First-principles data

We ran r2SCAN+rVV10//rev-vdW-DF2 on SiCl2OC(CH3)(CHC(CH3)(O)) adsorbate on the Co/Si-terminated (100) surface of CoSi (remark: the same calculation in rev-vdW-DF2 missed its lab check; the slab's lower magnetic state isn't used) and found that its formation energy with respect to gaseous CH4, H2O, SiH4, HCl and H2 is 0.66 eV.
We ran RPBE//rev-vdW-DF2 on CHCHCHCCH adsorbed on Si-terminated CoSi2(111) (remark: the same calculation in rev-vdW-DF2 missed its lab check) and found that its formation energy relative to CH4(g) and H2(g) is 7.00 eV.
When SiClI2/ScSi(010) (Sc/Si-terminated, axis convention c < a < b) is calculated with optB88-vdW//rev-vdW-DF2 (remark: the same calculation in rev-vdW-DF2 missed its lab check; the program warned about an electronic state), the ΔE_form (ref. HCl(g), SiH4(g), HI(g), H2(g)) is -5.17 eV.
When incoming O atom adsorbed on Ir(111) with 3.9 C per nm² already on the surface (A = 1.03 nm²) is calculated with RPBE//rev-vdW-DF2 (remark: the same calculation in rev-vdW-DF2 missed its lab check on clean surfaces; the search may have missed a lower arrangement of the layer), the formation energy relative to H2O(g) and H2(g) is 1.30 eV and the adsorption energy difference from the bare surface (positive if weaker) is 0.46 eV.
When interstitial O near the interface of SiO2 on Si(001) under 1.5% biaxial compression (6.0 Å into the amorphous SiO2 from interface 1, bonded to 2 Si at charge 0, bonded to 2 Si at charge -2, Fermi level at the VBM of Si, against O2 molecules) is calculated with HSE06 (remark: one site in one model; probably a metastable form; the defect moves or rebonds away from this site; not converged with the cell's size; its depth differs with its charge; not checked against measurements), the E_f (q = -2) is -0.19 eV.
We ran optB88-vdW//rev-vdW-DF2 on HfHCl adsorbed on Hf/N-terminated HfN(100) (remark: the same calculation in rev-vdW-DF2 missed its lab check) and found that its formation energy relative to Hf(s) and HCl(g) is -2.39 eV.
We ran r2SCAN+rVV10//rev-vdW-DF2 on CH3C(CH2)CH2 adsorbed on Al-terminated θ-CuAl2(001) (remark: the same calculation in rev-vdW-DF2 missed its lab check) and found that its formation energy relative to CH4(g) and H2(g) is 2.91 eV.
When MoO(OH) adsorbed on Mo/N-terminated β-Mo2N(001) is calculated with r2SCAN+rVV10//rev-vdW-DF2 (remark: the same calculation in rev-vdW-DF2 missed its lab check), the E_f [reference phases: Mo(s), H2O(g), H2(g)] is -2.12 eV.
When cyclo[CH2CH2CH2CH2CH2CH] adsorbate on the Si-terminated (112) facet of tetragonal WSi2 is calculated with r2SCAN+rVV10//rev-vdW-DF2 (remark: the same calculation in rev-vdW-DF2 missed its lab check), the formation energy relative to CH4(g) and H2(g) is 3.54 eV.
We ran RPBE//rev-vdW-DF2 on cyclo[CH(SiCl)CHCHCHCH] adsorbed on Si-terminated TiSi(210) (axes b < c < a) (remark: the same calculation in rev-vdW-DF2 missed its lab check) and found that its ΔE_form (ref. HCl(g), SiH4(g), CH4(g), H2(g)) is 5.74 eV.
We ran r2SCAN on V_O near the a-HfO2/a-InGa3Zn2O8 interface (with the Fermi level at the a-InGa3Zn2O8 VBM and O2 molecules as reference state, 1.4 Å into a-InGa3Zn2O8 from interface 1, bonds to 2 gallium and 1 hafnium) (remark: one site in one model; includes a wider rearrangement of the stack; not checked against measurements) and found that its E_f (q = +1) is 1.60 eV.
We ran DD-PBE0 on one F atom replacing one O atom in a-InGaZnO4 cooled at a rate of 3 K ps⁻¹ (nearest neighbors of the original O atom: Ga (1.85 Å), Zn (1.97 Å), Zn (2.14 Å), In (2.21 Å), EF = EC, vs. ½F2 and ½O2) (remark: a learned potential made the glass; not checked against measurements; one site in one model) and found that its E_f (q = +1) is -0.30 eV.
We ran rev-vdW-DF2 on CCCHCHCC(ads) on Mo(110) (remark: this method missed its lab check) and found that its formation energy relative to CH4(g) and H2(g) is 4.94 eV.
We ran HSE06 (relaxed in HSE06) on an O vacancy holding one H in amorphous Ga-Zn oxide (Ga:Zn = 1:5) (mean over sites, Fermi level at the conduction band minimum, against ½O2 and ½H2) (remark: a learned potential made the glass; not checked against measurements) and found that its E_f (q = +1) is 3.20 eV.
When a hole-induced peroxide defect (self-trapped holes, net charge +2) in amorphous In-Ga-Zn oxide of atomic ratio In:Ga:Zn = 1:3:6 (on atoms within a few Å of an O site at the top of the valence band, originally bonded to Ga at 1.87 Å, Zn at 1.94 Å, Zn at 1.95 Å, Zn at 2.24 Å, Fermi level at the conduction band minimum, against the perfect film) is calculated with r2SCAN (remark: a learned potential made the glass; not checked against measurements, and a related check on crystals missed; one site in one model), the E_f (q = +2) is 3.26 eV.
When NH2NH(ads) on O-precovered Ru(0001) with an O areal density of 5.9 × 10^14 cm⁻² (A = 1.02 nm²) is calculated with optB88-vdW//rev-vdW-DF2 (remark: the same calculation in rev-vdW-DF2 missed its lab check on clean surfaces), the formation energy relative to NH3(g) and H2(g) is 0.15 eV and the adsorption energy difference from the bare surface (positive if weaker) is 0.07 eV.
When CCN adsorbed on Si-terminated NiSi2(111) is calculated with optB88-vdW//rev-vdW-DF2 (remark: the same calculation in rev-vdW-DF2 missed its lab check), the E_form (ref. CH4(g), NH3(g), H2(g)) is 4.47 eV.
We ran RPBE//rev-vdW-DF2 on SiH2SiH2 on Si-terminated tetragonal MoSi2(112) (remark: the same calculation in rev-vdW-DF2 missed its lab check; some starts fell apart, so it may be short-lived) and found that its formation energy relative to SiH4(g) and H2(g) is -0.58 eV.
We ran RPBE//rev-vdW-DF2 on SiN(CH3)2 adsorbed on Si-terminated ZrSi2(021) (axes c < a < b) (remark: the same calculation in rev-vdW-DF2 missed its lab check) and found that its ΔE_form (ref. CH4(g), NH3(g), SiH4(g), H2(g)) is 1.42 eV.
We ran HSE06 (relaxed in HSE06) on oxygen interstitial (O_i) in a-In-Ga-Zn-O with In:Ga:Zn = 3:1:2 (at a site where it rests at charge 0 as a peroxide ion, with O bonded to Ga at 1.95 Å, Zn at 2.38 Å, and O bonded to Zn at 1.98 Å, In at 2.40 Å, In at 2.50 Å, Fermi level at the conduction band minimum, against ½O2) (remark: a learned potential made the glass; not checked against measurements, and a related check on crystals missed; one site in one model; includes a lasting rearrangement of the glass) and found that its E_f (q = -1) is 0.27 eV and its E_f (q = -2) is -0.83 eV.
We ran r2SCAN on interstitial H near the a-SiO2/a-InGaZnO4 interface in structure model 2 (depth of 3.5 Å in amorphous InGaZnO4 from interface 2, 1 O neighbor(s) in charge state +1, 1 Ga and 1 In neighbor(s) in charge state -1, EF = E_VBM of a-InGaZnO4, referenced to molecular H2) (remark: one site in one model; a charge may be bound only by the small cell; not checked against measurements) and found that its E_f (q = 0) is 2.47 eV.
When H interstitial near the amorphous HfO2/amorphous SiO2 interface (0.7 Å from interface 2 in a-SiO2, bonded to 1 O for q = +1 and to 1 Hf for q = -1, EF at the VBM of a-HfO2, relative to H2 molecules) is calculated with r2SCAN (remark: one site in one model; the H stays a proton, with its electrons on the stack's own atoms; not checked against measurements), the E_f (q = 0) is 2.10 eV.
When NiO(dmap) adsorbed on Ni(111) (dmap: 1-dimethylamino-2-propoxide) is calculated with r2SCAN+rVV10//rev-vdW-DF2 (remark: the same calculation in rev-vdW-DF2 missed its lab check), the formation energy relative to Ni(s), CH4(g), H2O(g), NH3(g) and H2(g) is 3.75 eV.
We ran optB88-vdW//rev-vdW-DF2 on Ir(CH3NC(CH3)NCH2) bound to the mixed Al–Ir termination of IrAl(110) (remark: the same calculation in rev-vdW-DF2 missed its lab check) and found that its energy of formation from Ir(s), CH4(g), NH3(g) and H2(g) is 4.74 eV.
When SiH3(ads) on Co(0001) is calculated with rev-vdW-DF2 (remark: this method missed its lab check), the formation energy relative to SiH4(g) and H2(g) is -1.67 eV.
When SiFI2 adsorbed on the Si-terminated NbSi2(10-12) surface is calculated with r2SCAN+rVV10//rev-vdW-DF2 (remark: the same calculation in rev-vdW-DF2 missed its lab check; some starts fell apart, so it may be short-lived), the ΔE_form (ref. HF(g), SiH4(g), HI(g), H2(g)) is -3.91 eV.
We ran HSE06 on Cl on O's site in amorphous In-Ga oxide (In:Ga = 3:1) (at an O site originally bonded to Ga at 1.84 Å, Ga at 1.98 Å, In at 2.24 Å, In at 2.43 Å, Fermi level at the conduction band minimum, against ½Cl2 and ½O2) (remark: a learned potential made the glass; not checked against measurements; one site in one model; includes a lasting rearrangement of the glass) and found that its E_f (q = +1) is 1.88 eV and its E_f (q = -1) is 2.88 eV.
When (O2)_i in amorphous In–Ga–Zn–O (In:Ga:Zn = 5:1:3) (at a site beside a void where it rests at charge 0 as a triplet O2 molecule, with O bonded to Zn at 2.40 Å, In at 2.62 Å, and O bonded to no metal, Fermi level at the conduction band minimum, against O2 gas) is calculated with HSE06 (remark: a learned potential made the glass; not checked against measurements, and a related check on crystals missed; without dispersion; one site in one model), the E_f (q = 0) is 1.56 eV, the E_f (q = -1) is 1.07 eV and the E_f (q = -2) is 0.66 eV.
When CH3CH2C adsorbed on the Al-terminated RuAl(100) surface is calculated with RPBE//rev-vdW-DF2 (remark: the same calculation in rev-vdW-DF2 missed its lab check), the formation energy relative to CH4(g) and H2(g) is 4.06 eV.
We ran optB88-vdW//rev-vdW-DF2 on CH3C(C)CCH3* on mixed Ru/Si-terminated RuSi(110) (CsCl structure) (remark: the same calculation in rev-vdW-DF2 missed its lab check) and found that its formation energy relative to CH4(g) and H2(g) is 4.66 eV.
We ran HSE06 (relaxed in HSE06) on Cl on O's site in amorphous In-Ga-Zn oxide (In:Ga:Zn = 4:2:3) (at an O site originally bonded to In at 2.07 Å, In at 2.10 Å, In at 2.17 Å, Fermi level at the conduction band minimum, against ½Cl2 and ½O2) (remark: a learned potential made the glass; not checked against measurements; one site in one model) and found that its E_f (q = +1) is 1.15 eV.
When the nitrogen-on-oxygen substitutional defect in In2O3 (amorphous) (mean over 5 sites with 4 In around the defect's anion, Fermi level at the conduction band minimum, against ½N2 and ½O2) is calculated with HSE06 (remark: a learned potential made the glass; not checked against measurements, and a related check on crystals missed; a single hole may be bound too weakly), the E_f (q = 0) is 4.99 eV.